DFT results

Within PBEsol on HSE06 geometries, a scandium–silicon defect pair (Sc_Si–Si_C) in 4H-silicon carbide (4H polytype, charge 0, spin 1/2, on the quasi-cubic site of C and the quasi-cubic site of Si, about C3v symmetry, nucleus: C with 3 Si at 1.82 to 1.86 Å and 1 Sc at 2.07 Å, 3.22 Å from the atom with the most spin, mean of 3 alike) is found to have an isotropic ¹³C hyperfine coupling a of 5.84 MHz, an axial ¹³C hyperfine coupling b (A∥ = a + 2b) of 3.47 MHz and a net spin on the atom (in its Voronoi cell) of 0.035 electrons. Within HSE06 ΔSCF on r²SCAN geometries, a phosphorus–vacancy defect pair (P_Si–V_Si) in hafnon (hafnium silicate) (charge -3, atom: Si with 6 O at 1.79 to 1.81 Å, part of the defect) (remark: such values missed their lab check; the frozen core may make Si's shifts 10 to 20% too large) is found to have a core-level Si 2p binding-energy shift (relative to the perfect crystal) of -0.91 eV. Within PBEsol ΔSCF on r²SCAN+rVV10 geometries, a surface Ti atom (bonded to 5 O, and to Cl of the adsorbate; 1.6 Å below the adsorbate-free surface's top heavy atom) beside intact adsorbed MoO2Cl2 on hydroxylated (001) surface of anatase TiO₂ with 4.7 terminal OH groups per nm² (coverage 0.78 per nm²) (remark: its lab check passed, but had no case like this; the real surface's full reconstruction is left out; its calibration, in a metal, may not carry over; less sure for a transition metal in a compound) is found to have a core-level Ti 2p3/2 binding energy (from the vacuum level of the adsorbate-free surface, calibrated to one measured line) of 462.98 eV. Within r2SCAN, a Zn atom (bonded to 5 O; to 4 O without the defect; 2.45 Å from the defect) at interstitial H (charge -1; as a hydroxyl; nearest metals Zn at 2.5 Å, Ga at 2.5 Å, Ga at 2.5 Å, Ga at 2.6 Å and Ga at 2.8 Å) in amorphous Ga-Zn-O with Ga:Zn = 5:1 (remark: not checked against measurements; a learned potential made the glass; metals trap two of the electrons; includes a lasting rearrangement of the glass; without the cell's charged background, about 0.2 eV higher per unit of positive charge; with the core hole its sign may differ) is found to have an initial-state Zn 1s binding-energy shift (relative to its element's mean in the defect-free film) of -0.32 eV and an initial-state Zn 1s binding-energy shift (relative to the same atom without the defect) of -0.71 eV. An O atom (bonded to 4 In at 2.05 to 2.22 Å) in amorphous In-Ga-Zn-O (In:Ga:Zn = 3:1:1) (defect-free, quenched sample 7) was studied in r2SCAN (remark: such values missed their lab check; a learned potential made the glass), where its quadrupole coupling C_Q of ¹⁷O equals -2.44 MHz and its field-gradient asymmetry η equals 0.40. Within r²SCAN+rVV10, a shorted capacitor of polar (Pca21) Hf0.5Zr0.5O2 (001) between Mo(110) electrodes (8 cation planes thick, ordered alloy, bcc Mo strained to fit the film, abrupt single-domain model, polarization counted from cubic fluorite, with W in place of the metal of the electrode's first plane at its top interface, polarized away from the top interface, at the interface that the polarization points toward) (remark: not checked against measurements) is found to have an areal density of contacts from the film's Zr to the electrode's Mo of 13.9 per nm², a shortest length of contacts from the film's Zr to the electrode's Mo of 2.80 Å and a mean length of contacts from the film's Zr to the electrode's Mo of 3.19 Å. Within r²SCAN+rVV10 with HSE06 band edges, Re on Ga's site in zinc-blende GaSb (F-43m) (in the growth that favours it most, with chemical potentials relative to the elements of 0 eV for Re and -0.42 eV for Ga) (remark: an unsure finite-size correction; the defect may not keep this charge in a larger cell; not checked against measurements) is found to have a formation energy with Fermi level at valence band top (charge -2) of 5.00 eV and a formation energy with Fermi level at valence band top (charge -3) of 6.61 eV. Within PBEsol + non-self-consistent spin-orbit coupling on rescaled r²SCAN geometries, a freestanding 2.23 nm thick membrane with (0001) surface orientation, made of rhenium (P6₃/mmc, hexagonal) (10 atomic layers, 300 K, current along [11-20]) (remark: not checked against measurements) is found to have a ballistic conductance per width of 29.0 G₀/nm, a ballistic conductance per cross-sectional area of 1.01 ×10¹⁵ S/m², a ratio to the bulk's ballistic conductance per area of 1.04 and a ratio to the bulk's conductivity (at the same constant relaxation time) of 1.02. Within harmonic transition-state theory on rev-vdW-DF2, the reaction cyclo[C(CH3)CH2CH2CHCH]* → MeCpH* + H* on Rh(100) (MeCpH: 1-methylcyclopentadiene) (remark: this method missed its lab check on barriers) is found to have a log10 of the forward rate constant in s⁻¹ (200 °C) of 11.6, a log10 of the forward rate constant in s⁻¹ (300 °C) of 11.8, a log10 of the forward rate constant in s⁻¹ (400 °C) of 11.9 and a log10 of the backward rate constant in s⁻¹ (300 °C, per site at unit coverages) of 6.6. Within LC-ωPBE-D3(BJ)/SMD//B3LYP-D4, the aqueous cleavage of the Ge-Si bond of Ge(OH)-Si at a corner of a ten-atom cage cut from silicon and capped with H, as on a (111) face, with Si elsewhere (a cluster model of SiGe) by water (3 further explicit waters, in pure water, direct path with no adduct) (remark: this method missed its lab check; the change with temperature is unreliable; ωB97M-V's barriers for Ge and SiGe are far above those from measured etch rates) is found to have a log10 of the Eyring rate per bond in s⁻¹ (80 °C, in pure water) of -12.9 and a log10 of the Eyring rate per bond in s⁻¹ (160 °C, in pure water) of -9.7. the second transition state in the aqueous cleavage of the Ge-Ge bond of Ge(GeH3)3-GeH3 (a cluster model of germanium) by HF with H3O⁺ (3 further explicit waters, etchant at 1 mol/L, its parts already together, dissociative path; at this point: Ge-F forms and 2 H transfers) was studied in ωB97M-V/SMD//B3LYP-D4, where its Ge-Ge Wiberg bond order (bond to the leaving group) equals 0.18, its intrinsic atomic orbital charge on the central Ge equals 0.22 e and its intrinsic atomic orbital charge on the leaving Ge equals 0.63 e. Within HSE06 on r²SCAN geometries, an O atom (bonded to 3 In and 1 Ga; 3.29 Å from the defect) at interstitial H (charge +1; as a hydroxyl; nearest metals In at 2.5 Å, In at 2.6 Å, Ga at 2.9 Å, In at 3.2 Å and In at 3.5 Å) in underdense amorphous InGaZnO₄ of density 5.53 g/cm³ (remark: such values missed their lab check; a learned potential made the glass) is found to have a quadrupole coupling C_Q of ¹⁷O of 3.11 MHz.